DFT results

Task: estimate the PBEsol result for the solute Si on the (110) surface of W (space group Im-3m) (unreconstructed, with the step along [1-11], on the vicinal (5 4 -1) surface with terraces 11.6 Å wide, one Si per 8.2 Å of step, with Si in place of a step-edge W atom) (remark: converged only to about 0.04 eV).
Answer: change in work function (Φ − Φ_clean) -0.02 eV